First-principles data

1. Ta(NMe2)5 adsorbed on dried amorphous SiO2, with strained, exposed Si and 1.4 free OH per nm², coverage 0.69 per nm², reacted: split into TaC8H24N4 (on O) and C2H6N (on Si), 1 Ta-N bond opened: RPBE-D3//r²SCAN+rVV10 (remark: the same calculation in r2SCAN+rVV10 missed its lab check; one small patch, and a learned potential made the glass; the surface is metastable, as it has a lower form; other products may be lower) adsorption energy of the reacted state relative to the gas-phase molecule (negative if exothermic) -3.50 eV
2. WF<sub>6</sub> adsorbed on aminated monoclinic HfO<sub>2</sub>(001), with 3.8 bridging NH<sub>2</sub> and 3.8 bridging OH per nm², coverage 0.95 per nm², reacted: split into WNH2F5 (with NH2 from the surface, on Hf and O) and F (on Hf), 1 W-F bond opened: RPBE-D3//r²SCAN+rVV10 (remark: not checked against measurements; the surface is metastable, as it has a lower form; other products may be lower) adsorption energy of the reacted state relative to the gas-phase molecule (negative if exothermic) -1.11 eV
3. F<sub>2</sub> on the Si(100)-(2×1):Cl surface, one Cl on every dimer atom, coverage 0.85 per nm², reacted: split into 2 × F (on Si), 1 F-F bond opened: r²SCAN+rVV10 (remark: not checked against measurements; other products may be lower) adsorption energy of the reacted state relative to the gas-phase molecule (negative if exothermic) -6.95 eV
4. N<sub>2</sub>O/H/Si<sub>0.5</sub>Ge<sub>0.5</sub>(100)-(2×1) with 1 ML H, i.e. one H per surface dimer atom, coverage 0.82 per nm², reacted: split into N2 (unbound) and O (on Si), 1 N-O bond opened: r²SCAN+rVV10 (remark: not checked against measurements; one random arrangement of the alloy; other products may be lower) adsorption energy of the reacted state relative to the gas-phase molecule (negative if exothermic) -4.11 eV
5. SiBr<sub>4</sub>/α-Al<sub>2</sub>O<sub>3</sub>(0001) (clean surface), coverage 0.73 per nm², reacted: split into SiBr3 (on Al and O) and Br (on Al), 1 Br-Si bond opened: ωB97M-V//r²SCAN+rVV10 (remark: not checked against measurements; other products may be lower) adsorption energy of the reacted state relative to the gas-phase molecule (negative if exothermic) -3.64 eV
6. InMe3 adsorbed on amorphous Si3N4 with 4.3 NH2 and 4.3 NH per nm², coverage 0.86 per nm², reacted: split into InC2H6 (on N) and CH3 (on Si), 1 In-C bond opened: rev-vdW-DF2//r²SCAN+rVV10 (remark: not checked against measurements; one small patch, and a learned potential made the glass; the surface is metastable, as it has a lower form; other products may be lower) adsorption energy of the reacted state relative to the gas-phase molecule (negative if exothermic) -2.31 eV
7. hexafluorobutadiene adsorbed on bare anatase TiO2(101), coverage 0.86 per nm², reacted: 2 of its F on 1 Ti, rearranged, and in the adsorbate 1 C-C bond formed: RPBE-D3//r²SCAN+rVV10 (remark: not checked against measurements; other products may be lower) adsorption energy of the reacted state relative to the gas-phase molecule (negative if exothermic) -0.69 eV
8. SOCl<sub>2</sub>(ads) on clean Mo(110), coverage 0.89 per nm², reacted: split into S (on Mo), O (on Mo) and 2 × Cl (on Mo), 1 S-O and 2 S-Cl bonds opened: vdW-DF2 (remark: the same calculation in r2SCAN+rVV10 missed its lab check) adsorption energy of the reacted state relative to the gas-phase molecule (negative if exothermic) -10.36 eV
9. H2S adsorbed on fluorinated wurtzite ZnO(0001), with 5.6 bridging F per nm², coverage 0.92 per nm², reacted: split into SH (on Zn) and H (on F), 1 S-H bond opened: HSE06-D3//r²SCAN+rVV10 (remark: not checked against measurements; the slab has an unscreened polarization field; other products may be lower) adsorption energy of the reacted state relative to the gas-phase molecule (negative if exothermic) -1.14 eV
10. HCl(ads) on clean Ta(110), coverage 0.81 per nm², reacted: split into Cl (on Ta) and H (on Ta), 1 Cl-H bond opened: RPBE (remark: the same calculation in r2SCAN+rVV10 missed its lab check; other products may be lower) adsorption energy of the reacted state relative to the gas-phase molecule (negative if exothermic) -2.96 eV
11. WF6 adsorbed on bare monoclinic ZrO2(-111), coverage 0.75 per nm², reacted: split into WF5 (on O and Zr) and F (on Zr), 1 W-F bond opened: RPBE-D3//r²SCAN+rVV10 (remark: not checked against measurements; other products may be lower) adsorption energy of the reacted state relative to the gas-phase molecule (negative if exothermic) -1.62 eV
12. Si(OEt)4 adsorbed on Ir(111), with a quarter layer of O in fcc hollows (2×2), coverage 0.98 per nm², reacted: split into SiC6H15O3 (on Ir and O) and C2H5O (on Ir), 1 Si-O bond opened: r²SCAN+rVV10 (remark: not checked against measurements; other products may be lower) adsorption energy of the reacted state relative to the gas-phase molecule (negative if exothermic) -1.68 eV
13. SiH<sub>3</sub> on a (2×2)-O overlayer at hcp hollows on Ru(0001), θ_O = 1/4 ML, coverage 0.99 per nm², reacted: split into SiH2 (on O and Ru) and H (on Ru), 1 Si-H bond opened: vdW-DF2 (remark: not checked against measurements; other products may be lower) adsorption energy of the reacted state relative to the gas-phase molecule (negative if exothermic) -2.83 eV
14. CF<sub>3</sub>/RuAl(110) adsorption system with a bare substrate, coverage 1.00 per nm², reacted: split into CF (on Ru) and 2 × F (on Al and Ru), 2 C-F bonds opened: r²SCAN+rVV10 (remark: this method missed its lab check; other products may be lower) adsorption energy of the reacted state relative to the gas-phase molecule (negative if exothermic) -4.24 eV